Calculations on the reaction NHNH* → 2 NH* on Ru(10-15) with rev-vdW-DF2 (remark: this method missed its lab check) yield an activation energy (E_a) relative to the adsorbed reactant state of 0.66 eV and a transition-state energy relative to the gas-phase reactant of -2.53 eV.

Calculations on tricarbonyl(cycloheptatriene)molybdenum adsorbed on a full inhibitor layer of acetic acid (bound by AcOH + NH2* → C2H3O2* + NH3; 4.3 per nm²) on non-crystalline Si3N4 with 4.3 surface NH2 and 4.3 surface NH per square nanometer (1.16 nm² of surface per supercell) with transition-state theory on r2SCAN+rVV10 (remark: not checked against measurements; one patch of a glass that a learned potential made; the slab has a lower form; with estimated vibrations) yield an Arrhenius activation energy of molecular desorption at 250 °C of 0.76 eV, a log10(A_des / s⁻¹) for molecular desorption at 250 °C of 17.9, a base-10 logarithm of the rate constant for desorption of the intact molecule in s⁻¹ at 150 °C of 8.8, a base-10 logarithm of the rate constant for desorption of the intact molecule in s⁻¹ at 250 °C of 10.6 and a base-10 logarithm of the rate constant for desorption of the intact molecule in s⁻¹ at 350 °C of 11.8.

With r2SCAN+rVV10, we obtain for Si(111), with one H on each top Si atom, after replacing 5.2 H per nm² by Cl (1.15 nm² cell) a mean net atomic charge (Bader) before modification, surface Si that gains 1 added Cl neighbors of 0.67 e, a Q_Bader (mean, after modification) of surface Si bonded to 1 added Cl of 0.65 e, a mean d(Si–Si) of intact back bonds, pre-modification, surface Si receiving 1 added Cl of 2.346 Å and an average length of the unbroken Si–Si back bonds after surface modification, for surface Si atoms with 1 added Cl attached of 2.348 Å.

Calculations on the reaction SiH2SiH2* → 2 SiH2* on Si-terminated MnP-type RhSi(011) (axes b < a < c) with r2SCAN+rVV10//rev-vdW-DF2 (remark: the same calculation in rev-vdW-DF2 missed its lab check) yield an activation energy (E_a) relative to the adsorbed reactant state of 0.52 eV.

With ωB97M-V//ωB97X-D3(BJ), we obtain for gaseous NH2CH2CH2CH2CH2 (remark: not checked against measurements) an adiabatic ionization energy (AIE) including structural rearrangement of the cation of 5.09 eV.

With r2SCAN, we obtain for an In atom (neighbours O at 2.01, 2.06, 2.08 and 2.09 Å; nearest metal Ga at 3.20 Å; 2.88 Å from the defect) at interstitial H (charge 0; as H on metal; nearest metals Zn at 1.7 Å, Ga at 2.0 Å, In at 2.9 Å, In at 3.0 Å and Ga at 3.2 Å) in amorphous In-Ga-Zn oxide (In:Ga:Zn = 2:1:2) (remark: a learned potential made the glass; the structure isn't a minimum in HSE06; this form is never the stable one in HSE06) an atomic s spin population ρ_s in the PAW sphere of -0.001 electrons, a p-projected spin density integrated over the atomic PAW sphere of -0.001 electrons and a d-projected spin population within the atomic PAW sphere of 0.000 electrons.

Calculations on an O atom (bonded to 2 In, 1 Ga and 1 Zn; 3.42 Å from the defect) at an O vacancy holding one H (charge +1; as H on metal; the missing O was bonded to 1 In and 3 Zn; nearest metals Zn at 2.0 Å, Zn at 2.1 Å, Zn at 2.4 Å, In at 2.5 Å and In at 3.0 Å) in amorphous In-Ga-Zn oxide (In:Ga:Zn = 3:1:1) with HSE06 on r2SCAN geometries (remark: such values missed their lab check; a learned potential made the glass) yield a ¹⁷O quadrupolar coupling constant C_Q of 2.51 MHz.

With ωB97M-V/C-PCM//B3LYP-D4, we obtain for the Si–N bond-breaking reaction of water, assisted by H3PO4, with the Si(NH2)-NH corner unit of a silicon nitride model cage (Si4(NH)6, remaining corners bearing H) in aqueous medium (3 extra explicit H2O, [etchant] = 1 M, associative pathway) (remark: this method missed its lab check; the change with temperature is unreliable; ωB97M-V's Si-N barriers are far below those from measured etch rates) a lg(k/s⁻¹) per bond from Eyring theory at 80 °C and c(etchant) = 1 mol/L of 7.5 and a lg(k/s⁻¹) per bond from Eyring theory at 160 °C and c(etchant) = 1 mol/L of 6.5.

Calculations on a surface Si atom (bonded to 2 Co and Si, and to C of the adsorbate; 0.1 Å above the adsorbate-free surface's top heavy atom) beside reacted CF (split into C (on Si) and F (on Si)) on bare CoSi2(111), ending in a Si-Co-Si trilayer (coverage 0.91 per nm²) with r2SCAN+rVV10 (remark: other products may be lower) yield a minimum Si–Co bond length of 2.29 Å, a maximum Si–Co bond length of 2.37 Å, a silicon–silicon bond length of 2.55 Å and a Si–C bond length to the adsorbate of 1.91 Å.

With PBEsol with spin–orbit coupling + Landauer transport, we obtain for H solute at the Ir Σ5(210)[001] STGB (fcc) (interstitial, 3.03 solute atoms/nm²) (remark: the same calculation in r2SCAN missed its lab check on pure metals' clean boundaries) a solute-induced increase in specific grain boundary resistance of -0.014 fΩ m², an ASR (area-specific resistance) of 0.484 fΩ m², an average electron reflection coefficient of 48.7 % and a Landauer conductance divided by cross-sectional area of 1.004 ×10¹⁵ S/m².

Calculations on (Ga, Ta) co-doped rutile TiO2 with 2 Ga and 2 Ta on Ti sites in 8 formula units (lowest-energy arrangement identified, zero stress, space group Cm (No. 8), axes of the ideal rutile cell with a ≤ b) with r2SCAN+rVV10 (remark: not checked against measurements) yield a length of lattice vector a of 4.617 Å, a lattice parameter b of 4.617 Å, a c-axis lattice constant of 2.986 Å, a V/Z of 31.82 Å3 and a maximum absolute deviation of the lattice angles α, β, γ from 90° of 0.4 degrees.

With a mean-field microkinetic model on r2SCAN+rVV10//rev-vdW-DF2 (worse than guessing on published processes), we obtain for three-reactant thermal ALD of molybdenum on the Mo(111) facet, with a MoCl4 dose, then an O2 dose, then a H2 dose (doses: 10 Pa for 2 s then 100 Pa for 10 s then 100 Pa for 10 s, with 5 s purges) (remark: this model missed its lab check; saturation is unsure, as dense layers rebuild the surface; no growth of Mo, with solid MoO2 favoured; that may be false, as this functional puts deposition too far uphill) a net growth per cycle (GPC) of Mo at 100 °C of 0.00 atoms/nm², a net growth per cycle (GPC) of Mo at 200 °C of 0.00 atoms/nm² and a net growth per cycle (GPC) of Mo at 300 °C of 0.00 atoms/nm².

With transition-state theory on r2SCAN+rVV10 with PBEsol's prefactor, we obtain for a single W adatom on W(110) with Mn in a quarter of its top layer (remark: not checked against measurements; the added element's arrangement is assumed) a single-path hopping rate in the most favorable direction at 25 °C of 0.00021 s⁻¹, a single-path hopping rate in the most favorable direction at 100 °C of 0.34 s⁻¹, a single-path hopping rate in the most favorable direction at 250 °C of 1600 s⁻¹ and a single-path hopping rate in the most favorable direction at 400 °C of 170000 s⁻¹.

Calculations on the surface reaction CHCHC(a) → C2H2(a) + C(a) over Al-terminated CuAl2(001) (θ phase) with harmonic transition-state theory on rev-vdW-DF2 (remark: this method missed its lab check on barriers) yield a log₁₀ of the forward rate constant k_f (s⁻¹) at 200 °C of 1.2, a log₁₀ of the forward rate constant k_f (s⁻¹) at 300 °C of 3.2, a log₁₀ of the forward rate constant k_f (s⁻¹) at 400 °C of 4.6 and a log₁₀(k_−1/s⁻¹), reverse step, per site with θ = 1 for each reacting adsorbate, T = 300 °C of 7.3.

With ωB97M-V/SMD//B3LYP-D4, we obtain for the aqueous etch step in which water breaks the Si-H bond of Si(SiH3)3-H (cluster model for silicon) with the aid of HF (3 extra explicit H2O, [etchant] = 1 M, associative pathway) (remark: this method missed its lab check) a G_rel of the reactant complex (RC) at 25 °C, with the infinitely separated reactants set to zero of 30.7 kJ/mol, a G_rel of the 1st TS (Si–O formation with 2-fold H transfer, 25 °C, separated reactants as reference) of 140.7 kJ/mol, a ΔG(separated reactants → intermediate adduct) at 25 °C of 132.4 kJ/mol and a Gibbs energy ΔG of the post-reactive complex relative to the reactants at infinite separation (25 °C) of -9.6 kJ/mol.

With PBEsol on r2SCAN+rVV10 geometries, we obtain for rock-salt MgO with 2 Be for Mg in 16 formula units (one quasi-random cell, (111) film at 0% biaxial strain, space group Cm, pseudocubic axes a ≤ b ≤ c) (remark: not checked against measurements) an avg. Be Born effective charge (BEC, aa component) of 1.93 e, a mean beryllium dynamical effective charge along the b axis of 1.93 e, an average Born effective charge of Be along the c axis of 1.98 e, an avg. Mg Born effective charge (BEC, aa component) of 1.97 e, a mean magnesium dynamical effective charge along the b axis of 1.97 e and an average Born effective charge of Mg along the c axis of 1.96 e.